Calculated properties

DFT (PBEsol) predicts that ordered Hf0.5Zr0.5N (space group R-3m, No. 166) has an intrinsic resistivity at 300 K of 12.7 μΩ cm.

DFT (r2SCAN) gives cubic perovskite BaNbO3 an intrinsic resistivity at 300 K of 9.9 μΩ cm.

DFT (r2SCAN) gives NiRh2Zn3 (space group P-3m1) an intrinsic resistivity at 300 K of 5.2 μΩ cm.

DFT (r2SCAN) gives the holmium platinum boride Ho2Pt8B (space group Amm2, No. 38) an intrinsic resistivity at 300 K of 32.5 μΩ cm.